First-principles data

PBE0 gives Sn2Ge2Te3S3 [P21] (remark: doubtful: it includes the strain energy of another functional's geometry) an energy of mixing from SnGeS3 and SnGeTe3 in the P21/c structure of 19.22 meV/atom.